Simulation summary

hybrid DFT (HSE06) run on amorphous Si3N4, Cu on Si's site, mean over sites (remark: this method missed its lab check in oxides; a learned potential made the glass) finished: vertical transition level (0 → -1) relative to the valence band maximum = 2.31 eV, vertical defect level below Ec, charge state 0 to -1 = 1.96 eV, vertical transition level (-1 → -2) relative to the valence band maximum = 2.26 eV, vertical defect level below Ec, charge state -1 to -2 = 1.95 eV, vertical transition level (-2 → -1) relative to the valence band maximum = 0.89 eV, vertical defect level below Ec, charge state -2 to -1 = 3.38 eV